1. amorphous 3:1:2 indium-gallium-zinc oxide, In atom (bonded to 5 O at 2.04 to 2.64 Å), pristine structure from quench run 5: r²SCAN with semicore states (remark: such values missed their lab check, which had only other elements; a learned potential made the glass; the sign means little, as η is near 1) quadrupole coupling C_Q of ¹¹⁵In 325 MHz
2. amorphous 4:2:3 indium-gallium-zinc oxide, In atom (bonded to 6 O at 2.08 to 2.40 Å) (the higher in coupling of 2 such), pristine structure from quench run 2: LAK on r²SCAN geometries (remark: such values missed their lab check, which had only other elements; a learned potential made the glass) quadrupole coupling C_Q of ¹¹⁵In 274 MHz
3. amorphous 2:1:1 indium-gallium-zinc oxide, In atom (neighbours O at 2.05, 2.10, 2.10, 2.14 and 2.26 Å; nearest metal In at 3.07 Å; 2.22 Å from the defect) at an O vacancy (charge +2; the missing O was bonded to 3 In and 1 Zn; nearest metals In at 2.2 Å, In at 2.2 Å, In at 2.4 Å, Zn at 2.9 Å and In at 3.6 Å): DFT (r2SCAN) (remark: such values missed their lab check, which had only other elements; a learned potential made the glass; includes a lasting rearrangement of the glass) quadrupole coupling C_Q of ¹¹⁵In 467 MHz, field-gradient asymmetry η 0.38
4. amorphous In-Ga-Zn oxide (In:Ga:Zn = 5:1:6), In atom (neighbours O at 2.11, 2.13, 2.16, 2.19 and 2.21 Å; nearest metal Zn at 3.17 Å; 2.5 Å from the defect) at interstitial H (charge +1; as a hydroxyl; nearest metals Zn at 2.5 Å, In at 2.5 Å, Ga at 2.6 Å, Zn at 2.7 Å and Zn at 3.0 Å): LAK on r²SCAN geometries (remark: such values missed their lab check, which had only other elements; a learned potential made the glass; includes a lasting rearrangement of the glass) quadrupole coupling C_Q of ¹¹⁵In 280 MHz, field-gradient asymmetry η 0.13